Calculated properties

formula, system, theory, remark, result
cubic ZnS, B atom occupying a S lattice site, DD-RSH-CAM, -, emission linewidth at 300 K for hole capture by the -1 charge state 0.43 eV
a-InGaZnO (In:Ga:Zn = 10:1:1), "O atom (bonded to 3 In; 3.01 Å from the defect) at interstitial H (charge +1; as a hydroxyl; nearest metals In at 2.6 Å, In at 2.6 Å, Zn at 2.7 Å, In at 2.8 Å and In at 3.3 Å)", LAK on r²SCAN geometries, such values missed their lab check; a learned potential made the glass, ¹⁷O C_Q 4.67 MHz
otherwise hydrogen-covered silicon (001)-(2×1) surface, "reaction Si2Cl6(g) → Si2Cl5* + Cl* (dissociative adsorption) at neighbouring atoms of two dimers in one row (bare Si and bare Si), 2.36 nm² supercell", RPBE//r²SCAN+rVV10, not checked against measurements, adsorption energy before reaction (negative if bound) 0.57 eV; reaction energy relative to the separated reactants -1.55 eV
α-cristobalite SiO2(101) at a hydroxyl coverage of 4.9 nm⁻² (one OH per silanol Si), "reaction Y-O-H* + AlMe3 → Y-O-AlMe2* + CH4 (next cycle's ligand exchange; following O-H* + YCp3 → O-Y(C5H5)2* + CpH and then O-Y(C5H5)2* + H2O → O-Y(C5H5)(OH)* + CpH and then O-Y(C5H5)(OH)* + H2O → O-Y(OH)2* + CpH; the grafted Y is bonded to three O and one OH of the surface), cell area 1.63 nm²", r²SCAN+rVV10, "a surface group had already gained or lost an atom, unlike in the equation; the starting fragment isn't quite the equation's", ZPE contribution to E_a (from the adsorbed state) -0.09 eV; zero-point energy correction to the transition-state energy relative to the separated reactants 0.00 eV; zero-point energy correction to the adsorption energy before reaction 0.09 eV; ΔZPE (separated reactants → separated products) 0.10 eV
"hydroxylated monoclinic HfO2(-111), with 2.3 terminal OH and 2.3 bridging OH per nm²", "C atom (in C11H19O2; bonded to O and 2 C; one of 2 alike) of reacted 2,2,6,6-tetramethyl-3,5-heptanedione (enol) (split into C11H19O2 (on Hf) and H (on O)), coverage 0.57 per nm²", HSE06 ΔSCF on r²SCAN+rVV10 geometries, not checked against measurements; other products may be lower, "core-level C 1s binding-energy shift (relative to C bonded to O and 2 C in gaseous Hthd, a mean over 2 such atoms) -0.34 eV"
O interstitial near the SiO2–Si(111) interface, "2.9 Å into amorphous SiO2 from interface 1, bonded to 1 O + 1 Si at charge 0 and to 2 Si at charge -2", HISS, one site in one model; a metastable level in HSE06; the same calculation in HSE06 missed its lab check, Fermi energy relative to the Si VBM at which charge states 0 and -1 are equally stable 0.72 eV
"In2O3(111) (bixbyite, Ia-3, fluorinated surface, 3.4 F/nm²)", "ligand transfer F* + AlCl(CH3)2 → Cl* + AlF(CH3)2, which hands Cl to a top In atom (originally bonded to 3 O and 3 F), 1.78 nm² supercell", r²SCAN+rVV10, the saddle may be that of another motion, "zero-point energy correction to the transition-state energy, relative to the separated reactants 0.01 eV"
net reaction W(C6H6)2(gas) + 6 O2(gas) → W(solid) + 12 CO(gas) + 6 H2(gas), -, optB88-vdW//rev-vdW-DF2, "this method missed its lab check, putting depositions too far uphill", ΔE_elec of reaction -12.20 eV; reaction Gibbs energy at 200 °C with all gaseous species at partial pressures of 1 bar -21.71 eV; reaction Gibbs energy at 300 °C with all gaseous species at partial pressures of 1 bar -23.36 eV; reaction Gibbs energy at 400 °C with all gaseous species at partial pressures of 1 bar -25.02 eV
non-crystalline In-Ga oxide of metal composition In:Ga = 1:2, "Ga atom (bonded to 5 O at 1.87 to 1.98 Å), quenched, defect-free, sample ID 5", LAK on r²SCAN geometries, such values missed their lab check; a learned potential made the glass, NQCC C_Q for Ga-71 -16.9 MHz
gaseous RhF2, name: rhodium difluoride, binary-encounter-Bethe (BEB) theory on G0W0 levels//ωB97X-D3(BJ), not checked against measurements, electron-impact total ionization cross section (TICS) at 100 eV 7.81 Å²; electron-impact total ionization cross section (TICS) at 200 eV 6.95 Å²; electron-impact total ionization cross section (TICS) at 500 eV 4.50 Å²; electron-impact total ionization cross section (TICS) at 1000 eV 2.85 Å²
H2O2 oxidation of the Si–H bond of the Si model cluster SiH(SiH3)2–H in water, "multistep oxidation, 1 extra explicit water, 1 M etchant", LC-ωPBE-D3(BJ)/SMD//B3LYP-D4, this method missed its lab check; the change with temperature is unreliable, log10 of the per-bond transition state theory rate in s⁻¹ at 80 °C in 1 M etchant -14.2
reaction of H3PO4 with SiF3–OSiH3 (model compound for SiO2) that cleaves the Si–O linkage in aqueous solution, "1 further explicit water, etchant at 1 mol/L, a second alternative to the lowest path found, associative path", PBE0-D3(BJ)/SMD//B3LYP-D4, this method missed its lab check, ΔG‡ at 25 °C (maximum rise in G from the reactants or any prior minimum) 60.6 kJ mol⁻¹
Ru(10-10) + 13.1 S/nm² (adsorbed on the bare surface), 0.92 nm² supercell, r²SCAN+rVV10, "a rebuilt layer, which a real surface needn't reach; from a provisional projection; r2SCAN+rVV10's magnetism here may be an artefact", "average ICOHP of the intact Ru–Ru back bonds before surface modification, for a lifted surface Ru that binds 4 added S -1.61 eV; mean ICOHP of the surviving back bonds to ruthenium after modification, for a lifted surface ruthenium atom bonded to 4 of the added sulfur atoms -1.04 eV"
SiHI* → SiH* + I* on Co/Si-terminated CoSi2(110), -, r²SCAN+rVV10//rev-vdW-DF2, not checked against measurements, "reaction energy relative to isolated adsorbed species, without coadsorbate interactions -0.94 eV"
AlN, "Zr atom occupying an Al lattice site complexed with a Ga atom occupying an Al lattice site, charge 0, spin 1/2, about Cs symmetry, nucleus: Zr with 5 N at 2.06 to 2.72 Å, part of the defect and with the most spin", DD-PBE0 on HSE06 geometries, "hardly checked against measurements for such a metal; much of the isotropic part may be the PAW potential's error; the isotropic part is numerically unsure by about 3 MHz; the orbital term is left out, and may be large; the isotropic part lacks core polarization", a_iso(⁹¹Zr) 101 MHz
bare Pt(111) substrate, "ordered monolayer of the thiol C2H6S (R-SH → RS* + ½ H2, R = ethyl), surface density 3.75 molecules per nm², 1 in each cell", rev-vdW-DF2, -, average number of bonds anchoring the adsorbate to the surface 3 per molecule; average S–Pt bond length (molecule–surface) 2.52 angstrom
adsorbate-free Cu(111), "surface Cu atom (bonded to 9 Cu, and to Cl and Al of the adsorbate; 0.1 Å above the adsorbate-free surface's top heavy atom) beside the adsorbed product of the step AlCl3 → AlCl2* + Cl*, at a coverage of 1.14/nm²", r²SCAN+rVV10, the product may have lower forms, d_min(Cu–Cu) 2.50 angstrom; length of the longest copper–copper bond 2.57 angstrom; d(Cu–Cl_ads) 2.59 angstrom; d(Cu–Al_ads) 2.86 angstrom
O vacancy holding one H in amorphous In-Sb oxide (In:Sb = 5:1), "averaged over sites, Fermi level at E_C, chemical potentials from ½O2 and ½H2", HSE06 (relaxed in HSE06), "a learned potential made the glass; not checked against measurements; some of its traps are shallow in r2SCAN, and may ionise in a larger cell", ΔE_f (charge -1) 4.19 eV
non-crystalline In-Zn oxide of metal composition In:Zn = 1:5, "O atom (bonded to 4 Zn; 2.62 Å from the defect) at interstitial H (charge -1; as H on metal; nearest metals Zn at 1.6 Å, In at 1.9 Å, Zn at 2.2 Å, Zn at 3.1 Å and In at 3.2 Å)", LAK on r²SCAN geometries, "such values missed their lab check; a learned potential made the glass; usually not the lowest form at this charge; includes a lasting rearrangement of the glass; the sign means little, as η is near 1", ¹⁷O C_Q -2.34 MHz
a-InGaZnO (In:Ga:Zn = 1:3:6), "O atom (bonded to 2 Ga and 1 Zn; 3.60 Å from the defect) at interstitial H (charge -1; as a hydroxyl; nearest metals Zn at 2.4 Å, In at 2.6 Å, Ga at 2.6 Å, Ga at 2.6 Å and Zn at 2.7 Å)", r²SCAN, "not checked against measurements; a learned potential made the glass; metals trap two of the electrons, and in HSE06 such forms are almost never as stable as charge +1; without the cell's charged background, about 0.2 eV higher per unit of positive charge; with the core hole its sign may differ", "ΔE_B(O 1s, initial state) with respect to the pristine-film O average -0.08 eV; O 1s BE shift (initial state only, same atom, defective minus pristine) -0.15 eV"
Zn_Hf near the a-HfO2/a-InGaZn4O7 interface, "site in the amorphous HfO2 film, 1.9 Å off interface 2, CN = 8 (O)", HSE06, one site in one model; includes a wider rearrangement of the stack; involves a charge at which the stack's own anions bond to each other; not converged with the cell's size; a charge may be bound only by the small cell; this method missed its lab check, effective correlation energy U_eff at charge state -1 -1.44 eV
bixbyite Y2O3, "Zr atom occupying an Y lattice site complexed with a F atom occupying an O lattice site, charge -1, spin 1/2, on the Y site with 6 O at a mean 2.28 Å, about C1 symmetry, nucleus: Y with 5 O at 2.22 to 2.35 Å and 1 F at 2.31 Å, with the most spin", HSE06, "hardly checked against measurements for such a metal; the orbital term is left out, and may be large; the isotropic part lacks core polarization", ⁸⁹Y HFC principal value (smallest in magnitude) -49.9 MHz; intermediate-magnitude principal value of the ⁸⁹Y hyperfine tensor -50.4 MHz; yttrium-89 principal hyperfine coupling of greatest magnitude -58.9 MHz
cubic diamond (C), "substitutional Sn atom complexed with a substitutional N atom, charge +1, atom: Sn with 6 C at 1.87 to 2.57 Å and 1 N at 1.91 Å, part of the defect", HSE06 ΔSCF on r²SCAN geometries, "such values missed their lab check, which had only other elements; one k-point can split like atoms by about 0.3 eV", Sn 3d BE shift referenced to the tin-on-carbon defect with charge 0 1.64 eV
adsorbate-free Rh(111), "N atom (bonded to 2 C and Ta; one of 2 alike) of intact adsorbed Ta(NMe2)5, at a coverage of 1.01/nm²", RPBE ΔSCF on r²SCAN+rVV10 geometries, "not checked against measurements; at best metastable, as a reacted form is lower; the hole is probably overscreened in this small cell; a charge-transfer final state, so the main line may lie higher", "core-level N 1s binding-energy shift (relative to N bonded to 2 C and Ta in gaseous Ta(NMe2)5, a mean over 5 such atoms, after adding the adsorbate-free surface's work function) -0.01 eV"
adsorbate-free Mo(110), "Cl atom (in Cl2Nb; bonded to Nb, and to Mo of the surface; one of 2 alike) of reacted NbCl5 (split into Cl2Nb (on Mo) and 3 × Cl (on Mo)), at a coverage of 0.89/nm²", RPBE ΔSCF on r²SCAN+rVV10 geometries, "its lab check passed, but had no case like this; other products may be lower", "Cl 2p3/2 binding energy (referenced to the Fermi level, calibrated to one measured line) 199.02 eV"
CH2-bridged OSG (SiCOH) with CH2 at 25% of the bridging sites (modeled as Si32C16O48H32), "reaction Si-C + CH3OH → Si-OCH3 + H-C of one molecule with one Si-C bond, one bond chosen as representative, 1.86 Å long, coordination 2 O + 2 C at the attacked Si and 2 H + 2 Si at the leaving C, angles to the bond at that C 108°, 110°, 118°", transition-state theory on r²SCAN+rVV10, not checked against measurements; the glass is a bond-switching model; no tunnelling or back reaction, "log10 of the attempt frequency in s⁻¹ at 25 °C, including the zero-point energy factor 13.2; log10 of the reaction rate constant k in s⁻¹ at 400 °C, starting from the molecular precursor state beside the bond -5.6; log10(r/s⁻¹) for the per-bond rate r at 400 °C and an equilibrium gas pressure of 1 bar -8.6; log10 of the attempt frequency in s⁻¹ at 400 °C, including the zero-point energy factor 12.0; log10 of the reaction rate constant k in s⁻¹ at 900 °C, starting from the molecular precursor state beside the bond 1.6; log10(r/s⁻¹) for the per-bond rate r at 900 °C and an equilibrium gas pressure of 1 bar -2.9"
H3PO4-mediated splitting of the Ti–O bond in the Ti(OH)3-OSi(OH)3 cluster model of titanium silicate in aqueous media, "microsolvated by 3 extra waters, 1 mol/L etchant, metal binds the entering ligand first", ωB97M-V/SMD//B3LYP-D4, "this method missed its lab check; the metal has fewer neighbors than in many solids, so may react far more easily than its film; the metal may hold too few waters; ωB97M-V's barriers on metals are below measured ones; forms with a further bridge, which can be much lower, were left out", in vacuo electronic energy contribution to the free energy of activation at 25 °C -38.2 kJ mol⁻¹; continuum solvation contribution to ΔG‡ at 25 °C 83.7 kJ mol⁻¹; ΔZPE‡ at 25 °C -1.0 kJ mol⁻¹; thermal enthalpy term in the activation free energy at 25 °C -1.5 kJ mol⁻¹; activation entropy term −TΔS‡ at 25 °C 2.0 kJ mol⁻¹
(-111) HfF4, "reaction Hf(C2H5)* + F* + C2H6(g) → Hf(C2H5)2* + HF(g) at a top Hf atom (originally bonded to 6 F), 1.78 nm² supercell", r²SCAN+rVV10, not checked against measurements, ligand-uptake reaction energy 2.45 eV
amorphous Ga-Zn oxide (Ga:Zn = 2:1), "Ga atom (bonded to 4 O; to 5 O without the defect; 2.16 Å from the defect) at an O vacancy (charge 0; the missing O was bonded to 3 Ga; nearest metals Ga at 1.4 Å, Ga at 2.2 Å, Ga at 2.8 Å, Zn at 3.3 Å and Ga at 3.3 Å)", LAK on r²SCAN geometries, such values missed their lab check; a learned potential made the glass, NQCC C_Q for Ga-71 9.2 MHz
elementary step Co(CO)2* → Co(CO)* + CO* on CoAl(110) (Al/Co termination) precovered with 5.5 AlCl per nm², supercell area of 0.91 nm², harmonic transition-state theory on RPBE//rev-vdW-DF2, "the layer rearranges into a higher form than its reference, and a lower one may exist; no saddle, as the path falls straight to the products", log10(k_f/s⁻¹) at 200 °C 10.0; log10(k_f/s⁻¹) at 300 °C 10.4; log10(k_f/s⁻¹) at 400 °C 10.7
a-InGaZnO (In:Ga:Zn = 4:2:3), "In atom (bonded to 4 O and 1 H; to 4 O without the defect; 2.03 Å from the defect) at an O vacancy holding one H (charge -1; as H on metal; the missing O was bonded to 2 In and 2 Zn; nearest metals In at 1.7 Å, In at 2.1 Å, Zn at 2.3 Å, Zn at 2.3 Å and In at 3.2 Å)", r²SCAN, "such values missed their lab check, which had only other elements; a learned potential made the glass; metals trap two of the electrons, and in HSE06 such forms are almost never as stable as charge +1", ¹¹⁵In nuclear quadrupole coupling constant (C_Q) -341 MHz; asymmetry η_Q of the quadrupole coupling tensor 0.42
"loss of one Cl atom from adsorbed AlCl2 to the surface, forming AlCl* and Cl*, on Al-terminated Ni2Al3(10-11)", -, RPBE//rev-vdW-DF2, -, activation energy (E_a) relative to the adsorbed reactant state 0.20 eV